Compound  Symmetry  Case  Functional  Remark  Result
trigonal ZnCdS<sub>2</sub>  P3m1  -  DFT-PBE  -  calculated band gap 1.3 eV
tetragonal ZnCa<sub>2</sub>N<sub>2</sub>  I4/mmm  -  PET-OMAD-S (machine-learned potential)  -  modulus of rigidity (Hill average) 42.75 GPa; Young's modulus (Voigt–Reuss–Hill average) 109.5 GPa; C<sub>11</sub> 142.6 GPa; C<sub>12</sub> 43.06 GPa; C<sub>13</sub> 41.68 GPa; C<sub>33</sub> 223.1 GPa
tetragonal GaInB<sub>2</sub>N<sub>4</sub>  P-42m  -  PET-OMAD-S+D3(BJ) (machine-learned potential)  without LO-TO splitting  highest Γ-point phonon frequency 915 1/cm
orthorhombic Zn<sub>5</sub>S<sub>2</sub>Se<sub>2</sub>Te  Imm2  -  DFT-PBEsol  -  mass density 5.090 g/cm^3; mean nearest-neighbor separation 2.386 angstrom; a 3.972 angstrom; length of lattice vector b 19.92 angstrom; cell parameter along the c axis 5.579 angstrom; avg. NN distance at the Zn site (4 neighbors) 2.434 angstrom
TaNbC2  P4/mmm  -  DFT-PBE  -  mass density 11.03 g/cm^3; mean nearest-neighbor separation 2.238 angstrom
Mn3Co6Ga2Si  I4/mmm  -1% biaxial strain in the (001) plane  DFT-PBEsol  -  magnetic moment 1.1 μB/atom
cubic aluminum arsenide (AlAs)  Fm-3m  on the lattice of SnAs  DFT-PBE  -  DOS near E<sub>F</sub> (about ±0.2 eV) 0.662 states/eV per atom; mean Fermi velocity ⟨v<sub>F</sub>⟩ 6.513 10⁵ m/s
tetragonal AlAgCoTi  P4mm  -3.6% biaxial strain in the (001) plane, other dimensions held  DFT-PBEsol  -  lowest zone-center optical phonon frequency (negative if imaginary) 120.2 1/cm